DFT results

Within r2SCAN+rVV10, layered hexagonal AlN alloyed with Ca and Hf (8.33% and 8.33% of the cation sublattice, respectively), flat layers imposed (epitaxially strained to the (0001) plane of the wurtzite phase at +2% biaxial strain, single Al40Ca4Hf4N48 SQS) is found to have an Al effective coordination number of 3.8, an average bond distance of Al to its bonded neighbors of 1.887 Å, a Ca effective coordination number of 4.8, an average bond distance of Ca to its bonded neighbors of 2.189 Å, a Hf effective coordination number of 4.6 and an average bond distance of Hf to its bonded neighbors of 2.055 Å.
Within r2SCAN+rVV10, the antipolar Pbca phase of Hf0.5Zr0.5O2 with Al and V substituted on 9.38% and 9.38% of the cation sites, respectively (fully relaxed, single Hf13Zr13Al3V3O64 SQS) is found to have an Al effective coordination number of 5.1, an average bond distance of Al to its bonded neighbors of 1.915 Å, a Hf effective coordination number of 6.6, an average bond distance of Hf to its bonded neighbors of 2.122 Å, a Zr effective coordination number of 6.7 and an average bond distance of Zr to its bonded neighbors of 2.139 Å.
Within r2SCAN+rVV10, sphalerite-structure AlN:(Zn,Mo) with 25 at.% Zn and 8.33 at.% Mo relative to all cations (fully relaxed, single Al32Zn12Mo4N48 SQS) is found to have an Al effective coordination number of 3.9, an average bond distance of Al to its bonded neighbors of 1.888 Å, a Zn effective coordination number of 3.7, an average bond distance of Zn to its bonded neighbors of 2.007 Å, a Mo effective coordination number of 4.0 and an average bond distance of Mo to its bonded neighbors of 1.866 Å.
Within r2SCAN+rVV10, tetragonal (P42/nmc) ZrO2 with Al on 12.5% of the cation sites and compensating vacancies on 3.12% of the O sites (clamped to the polar phase's (001) plane at +2% biaxial strain, in its own lowest orientation, one quasi-random Zr28Al4O62 cell) (remark: the tetragonal cell is distorted, and is tetragonal only on average) is found to have an Al effective coordination number of 4.0, an average bond distance of Al to its bonded neighbors of 1.798 Å, a Zr effective coordination number of 6.1, an average bond distance of Zr to its bonded neighbors of 2.132 Å, an O effective coordination number of 2.8 and an average bond distance of O to its bonded neighbors of 2.075 Å.
zinc blende AlN with Be on 4.17% of the cation sites and Si on 4.17% of the cation sites (stress-free, one quasi-random Al44Be2Si2N48 cell) was studied in r2SCAN+rVV10, where its Al effective coordination number equals 4.0, its average bond distance of Al to its bonded neighbors equals 1.886 Å, its Si effective coordination number equals 4.0, its average bond distance of Si to its bonded neighbors equals 1.770 Å, its Be effective coordination number equals 3.9 and its average bond distance of Be to its bonded neighbors equals 1.822 Å.
sphalerite-structure Al0.75Sc0.25N:(Ca,Si) with 2.08 at.% Ca and 2.08 at.% Si relative to all cations (fully relaxed, single Al34Sc12SiCaN48 SQS) was studied in r2SCAN+rVV10, where its Al effective coordination number equals 4.0, its average bond distance of Al to its bonded neighbors equals 1.908 Å, its Sc effective coordination number equals 4.0, its average bond distance of Sc to its bonded neighbors equals 2.064 Å, its Ca effective coordination number equals 4.0 and its average bond distance of Ca to its bonded neighbors equals 2.225 Å.
Within r2SCAN+rVV10, layered hexagonal AlN alloyed with Be and Sn (16.7% and 16.7% of the cation sublattice, respectively), flat layers imposed (fully relaxed, single Al32Be8Sn8N48 SQS) is found to have an Al effective coordination number of 4.0, an average bond distance of Al to its bonded neighbors of 1.919 Å, a Be effective coordination number of 3.1, an average bond distance of Be to its bonded neighbors of 1.787 Å, a Sn effective coordination number of 4.5 and an average bond distance of Sn to its bonded neighbors of 2.065 Å.
layered hexagonal (held flat) AlN with Fe on 8.33% of the cation sites (stress-free, one quasi-random Al44Fe4N48 cell) was studied in r2SCAN+rVV10, where its Al effective coordination number equals 4.7, its average bond distance of Al to its bonded neighbors equals 1.947 Å, its Fe effective coordination number equals 4.8, its average bond distance of Fe to its bonded neighbors equals 2.016 Å, its N effective coordination number equals 4.7 and its average bond distance of N to its bonded neighbors equals 1.951 Å.